DFT results

| compound | case | theory | remark | nearest-neighbor distance from the molecule's Mo to inhibitor N [Å] | z(Mo, precursor) − z(top heavy atom, undisturbed layer) [Å] | Bader charge of the adsorbate [e] |
|---|---|---|---|---|---|---|
| a-SiO2 with a surface OH coverage of 4.1 per nm² | MoO2Cl2 adsorbed on a full inhibitor layer of bis(dimethylamino)dimethylsilane (bound by SiMe2(NMe2)2 + H* → SiC4H12N* + C2H7N; 2.1 per nm²), less one molecule per cell,, 1.45 nm² periodic slab model | r2SCAN+rVV10 | a better pose may have been missed; one patch of a glass that a learned potential made; the reference layer relaxed to a lower form; the slab has a lower form | 2.38 | 1.6 | -0.19 |